First-principles data

The reaction H2S(g) → SH* + H* (dissociative adsorption; SH goes to the Ga atom and H to the Sb atom) at two bonded surface atoms (bare Ga and bare Sb) on clean (110) face of GaSb (periodic surface cell, 1.58 nm²) was studied in r2SCAN+rVV10, where its d(S-Ga) of the new bond, product equals 2.24 angstrom and its d(H-Sb) of the new bond, product equals 1.71 angstrom.